{"compound": "bilayer of H-MoSTe (S-Mo-Te from the bottom) on H-MoSTe (Te-Mo-S from the bottom) in AbA AcA stacking", "system": "sites lettered from the bottom, anions in capitals", "method": "HSE06-D3(BJ) on r2SCAN+rVV10 geometries", "remark": "not checked against measurements; sensitive to the layer spacing, which this method didn't relax", "relative stacking energy (AbA BaB set to zero) [meV per unit cell]": 119.34}